Compound, Space group, Functional, Result
CaCl6NaNp, "P-31c, trigonal", DFT-HSE06, "calculated smallest direct band-gap energy Eg,dir 3.96 eV"
TaMn2Ni9, P4/mmm, DFT-r2SCAN, 450 nm reflectance 61 %; 550 nm reflectance 59 %; 633 nm reflectance 60 %; 650 nm reflectance 59 %
KP2Pa, "R-3m, rhombohedral", DFT-HSE06, "calculated smallest direct band-gap energy Eg,dir 2.16 eV; bandgap calculated with spin–orbit coupling (SOC) 2.04 eV; calculated smallest same-k valence-to-conduction gap with SOC 2.13 eV"
KSrHgSb, F-43m, DFT-HSE06, "calculated smallest direct band-gap energy Eg,dir 1.37 eV; bandgap calculated with spin–orbit coupling (SOC) 1.00 eV; calculated smallest same-k valence-to-conduction gap with SOC 1.00 eV"